Computed values

a 4-atom Mg cluster on monolayer MoSe2, unreacted with the surface; rev-vdW-DF2 (remark: the same calculation in r2SCAN+rVV10 missed its lab check; a larger cell may hold a lower, longer shape); flat-lying to heaped or upright conversion energy 0.18 eV
Re5/Ag(111), unreacted with the surface; DFT (PBEsol) (remark: the same calculation in r2SCAN+rVV10 missed its lab check; rests on an intact structure that is metastable against reacting with the surface; the flat form isn't level); flat-lying to heaped or upright conversion energy -1.09 eV
a 3-atom Re cluster on Rh(111), unreacted with the surface; r²SCAN+rVV10 (remark: this method missed its lab check; the slab's magnetism may be an artefact); flat-lying to heaped or upright conversion energy 2.04 eV
cluster of 3 Sb atoms on the bare NiAl(110) surface, unreacted with the surface; RPBE (remark: the same calculation in r2SCAN+rVV10 missed its lab check); flat-lying to heaped or upright conversion energy 1.50 eV
cluster of 4 Bi atoms on the bare ZrN(100) surface, unreacted with the surface; r²SCAN+rVV10 (remark: this method missed its lab check; the program warned about an electronic state); flat-lying to heaped or upright conversion energy 0.55 eV
a 5-atom In cluster on Mo(110), with half a layer of O in threefold hollows (2×1), unreacted with the surface; r²SCAN+rVV10 (remark: this method missed its lab check; a larger cell may hold a lower, longer shape); flat-lying to heaped or upright conversion energy 0.64 eV
cluster of 5 Nb atoms on the bare TaC(100) surface, unreacted with the surface; RPBE (remark: the same calculation in r2SCAN+rVV10 missed its lab check); flat-lying to heaped or upright conversion energy -0.15 eV
cluster of 6 Co atoms on the bare RuAl(110) surface, unreacted with the surface; DFT (PBEsol) (remark: the same calculation in r2SCAN+rVV10 missed its lab check); flat-lying to heaped or upright conversion energy 0.59 eV
Mn_4 on bare Si(100)-p(2×2) with tilted (buckled) dimers, unreacted with the surface; r²SCAN+rVV10 (remark: this method missed its lab check; an atom lies within the surface; the heaped form may be barely stable, or a saddle; its magnetic state differs between methods; the flat form isn't level); flat-lying to heaped or upright conversion energy 0.60 eV
Mn6 cluster adsorbed on monolayer MoTe₂, unreacted with the surface; HSE06+D3(BJ)//r²SCAN+rVV10 (remark: the same calculation in r2SCAN+rVV10 missed its lab check; rests on an intact structure that is metastable against reacting with the surface; its magnetic state differs between methods); flat-lying to heaped or upright conversion energy 0.59 eV
a 5-atom Mg cluster on bare tetragonal W2N(001), of the β-Mo2N type, unreacted with the surface; RPBE (remark: the same calculation in r2SCAN+rVV10 missed its lab check; a larger cell may hold a lower, longer shape; the surface is metastable, as it has a lower form); flat-lying to heaped or upright conversion energy 0.94 eV
clean m-WO₃(001) surface with an adsorbed Cu_6 cluster, unreacted with the surface; rev-vdW-DF2 (remark: the same calculation in r2SCAN+rVV10 missed its lab check; the flat form isn't level); flat-lying to heaped or upright conversion energy -0.68 eV
a 6-atom Pd cluster on a free monolayer of MoS2, with one top S in 16 missing, unreacted with the surface; HSE06+D3(BJ)//r²SCAN+rVV10 (remark: the same calculation in r2SCAN+rVV10 missed its lab check; the flat form isn't level); flat-lying to heaped or upright conversion energy -0.50 eV
a 3-atom Pd cluster on bare RuO2(110), unreacted with the surface; DFT (PBEsol) (remark: the same calculation in r2SCAN+rVV10 missed its lab check; the slab's magnetism may be an artefact); flat-lying to heaped or upright conversion energy 1.10 eV
cluster of 5 Sb atoms on the bare MgO(100) surface, unreacted with the surface; DFT (PBEsol) (remark: the same calculation in r2SCAN+rVV10 missed its lab check; the flat form isn't level); flat-lying to heaped or upright conversion energy -0.53 eV
supported Zn_2 cluster on bare θ-TaN(0001), Ta-terminated, unreacted with the surface; DFT (PBEsol) (remark: the same calculation in r2SCAN+rVV10 missed its lab check); flat-lying to heaped or upright conversion energy 1.38 eV
Pt_2 cluster on W(110) with a 1/2 ML (2×1) O overlayer in threefold hollows, unreacted with the surface; RPBE (remark: the same calculation in r2SCAN+rVV10 missed its lab check; rests on an intact structure that is metastable against reacting with the surface); flat-lying to heaped or upright conversion energy 2.49 eV
Pt_4 supported on β-Si₃N₄ (101̄0) with 4.5 NH₂ per nm² and 4.5 NH per nm², unreacted with the surface; r²SCAN+rVV10 (remark: this method missed its lab check; rests on an intact structure that is metastable against reacting with the surface; the flat form isn't level); flat-lying to heaped or upright conversion energy 0.18 eV
Ru_3 cluster on α-cristobalite SiO₂(101) (2.4 OSiMe3/nm², 2.4 OH/nm²), unreacted with the surface; DFT (PBEsol) (remark: the same calculation in r2SCAN+rVV10 missed its lab check; may include a change of the surface itself; an atom lies within the surface; rests on an intact structure that is metastable against reacting with the surface; the flat form isn't level); flat-lying to heaped or upright conversion energy 0.03 eV
a 3-atom Mg cluster on bare rutile TiO2(110), unreacted with the surface; r²SCAN+rVV10 (remark: this method missed its lab check; depends on the slab's thickness); flat-lying to heaped or upright conversion energy 1.03 eV
Re5/Ti(0001), unreacted with the surface; r²SCAN+rVV10 (remark: this method missed its lab check; the slab's magnetism may be an artefact); flat-lying to heaped or upright conversion energy 2.04 eV
Nb_2 on graphene, unreacted with the surface; rev-vdW-DF2 (remark: the same calculation in r2SCAN+rVV10 missed its lab check); flat-lying to heaped or upright conversion energy 0.47 eV
clean m-ZrO₂(1̄11) surface with an adsorbed Ir_2 cluster, unreacted with the surface; HSE06+D3(BJ)//r²SCAN+rVV10 (remark: the same calculation in r2SCAN+rVV10 missed its lab check; rests on an intact structure that is metastable against reacting with the surface; the heaped form may be barely stable, or a saddle); flat-lying to heaped or upright conversion energy 1.69 eV
a 2-atom Mg cluster on bare InP(110), unreacted with the surface; DFT (PBEsol) (remark: the same calculation in r2SCAN+rVV10 missed its lab check; the flat form isn't level); flat-lying to heaped or upright conversion energy 0.81 eV